DFT results

ZrNbAlC in P6₃mc, Mo_Nb, 1 in 8; DFT-r2SCAN; lattice constant a 3.184 Å; lattice constant c 14.30 Å; mean distance from the doped site to its 3 nearest neighbours 2.159 Å; change in volume per atom -0.749 %
Ti6Ru7Al16 in Fm-3m, neutral Al vacancy (13-fold site), 29-atom cell; DFT-HSE06; density of states within about 0.4 eV of the Fermi level 0.397 states/eV per atom
Ba₂Zn in I4/mmm, (110) slab, 14.3 Å film; DFT-HSE06; calculated band gap 0.00 eV
WMoS2Te2, sheet; rev-vdW-DF2 (remark: doubtful); ionization energy 4.59 eV
In₄HgSeTe₂ in P2/m; N12; density of states within about 0.4 eV of the Fermi level 0.388 states/eV per atom
ZrIr₆Al₅ in Cmmm, (010) slab, 12.5 Å film; SCAN+rVV10; density of states within about 0.2 eV of the Fermi level 0.541 states/eV per atom
Zr₆RuSe₂ in P-62m; DFT-HSE06; elastic constant C33 195.5 GPa; elastic constant C44 83.91 GPa; highest zone-centre vibration of the computed cell 238.6 cm⁻¹; Poisson's ratio (Hill average) 0.280; longitudinal speed of sound in a polycrystal 5.388 km/s; transverse speed of sound in a polycrystal 2.980 km/s
HfPdAs in P-62m, (10-10) slab, 11.5 Å film; rev-vdW-DF2; work function 4.00 eV
CaLaAgSe3 in P21/m, neutral Ag vacancy, 24-atom cell; DFT-r2SCAN; mean outward shift of the defect site's first shell of neighbours -0.112 Å; largest shift of a host atom 0.313 Å
Ca₂Pt₄Zn₃Sn in P-4m2, neutral V_Zn (8-fold site), 30-atom cell; rVV10; density of states within about 0.4 eV of the Fermi level 0.358 states/eV per atom
CaTiSeO₆ in P312; DFT-HSE06; volume 12.0 Å³ per atom
IrSn in P-3m1, Fe_Sn, 1 in 18; DFT-PBEsol (remark: doubtful); net spin moment of the cell 4.053 μB
CaZrTi₂O₇ in C2, P_O (site 3 of 4), 1 in 21; DFT-PBEsol; substitution energy 6.18 eV
RhPd, (11-20) film, about 10 Å thick, with Li for the outermost Pd; DFT-HSE06; calculated band gap 0.00 eV
alpha-Sr2VO4 in I4/mmm, Sc substituting for V, 1 in 5; DFT-PBEsol; substitution energy -1.98 eV
Sb₂SeTe₂, neutral Te_Se in a sheet, 20-atom cell, from the pure elements; DFT-PBEsol; formation energy 0.19 eV
BaRhO₆I in P312; SevenNet-l3i5 (machine-learned potential); shear modulus (Hill average) 33.45 GPa; Young's modulus (Hill average) 89.02 GPa; elastic constant C11 156.1 GPa; elastic constant C12 85.55 GPa; elastic constant C13 55.25 GPa; elastic constant C33 109.1 GPa
Hf₂InN in R3m; DFT-HSE06 (remark: doubtful: it includes the strain energy of another functional's geometry); formation energy -1.07 eV per atom
LaSc₂O₄ in I4₁/amd, Mo_Sc, 1 in 8; DFT-r2SCAN (remark: doubtful); largest spin moment on one atom 1.025 μB
TiPt₂SSe₅ in P3m1, I_S, 1 in 4; r2SCAN+D3(BJ); density of states within about 0.4 eV of the Fermi level 0.356 states/eV per atom
PbSe₂ in I4/mcm, Sb_Pb, 1 in 8; DFT-HSE06; calculated gap between filled and empty levels 0.000 eV
Ba₅Sr₂ in R-3m, (11-20) slab, 3.4 Å film; BEEF-vdW; calculated band gap 0.00 eV
Ti₂TaNbRu₂Al₁₀ in I4/mmm; SOGGA; density of states within about 0.4 eV of the Fermi level 0.642 states/eV per atom; energy of mixing from TiTaRuAl5 and TiNbRuAl5 in the P4/mmm structure -0.164 meV/atom
Ca₂Zn₂AsPH₂ in Cm; DFT (LDA) (remark: doubtful: it includes the strain energy of another functional's geometry); energy of mixing from CaZnPH and CaZnAsH in the P63mc structure 1.749 meV/atom
Zr₂Pt₂Ga in C2/c, (010) slab, 11.2 Å film; DFT-r2SCAN; mean distance to the nearest neighbour 2.639 Å; distance between the film's outermost nuclei 9.482 Å; shortest distance between two atoms 2.529 Å
SnGe₂SiSe₇S in P1; LAK (remark: doubtful: it includes the strain energy of another functional's geometry); energy of mixing from SnGe2SiSe8 and SnGe2SiS8 in the P2 structure -2.827 meV/atom
Y2MnGa3 in P63/mmc; DFT-PBEsol; magnetic moment 0.38 μB per atom
CsMg₂Cd₂As₃ in P4mm, neutral V_Cd, 32-atom cell; DFT-r2SCAN; mean outward shift of the defect site's first shell of neighbours -0.093 Å; largest shift of a host atom 0.205 Å
Zr2C in P-3m1; DFT-PBEsol; volume 16.9 Å³ per atom
TiCuGa in P-62m; OFR2; calculated band gap 0.00 eV
MgHfPt₂Sb₂ in I-42d; PET-MAD-S 1.6 (machine-learned potential); shear modulus (Hill average) 39.20 GPa; Young's modulus (Hill average) 105.1 GPa; elastic constant C11 151.2 GPa; elastic constant C12 94.57 GPa; elastic constant C13 88.54 GPa; elastic constant C33 147.1 GPa
HgSnBi₂ in R-3m; r2SCAN+rVV10 (remark: doubtful: it includes the strain energy of another functional's geometry); formation energy 0.11 eV per atom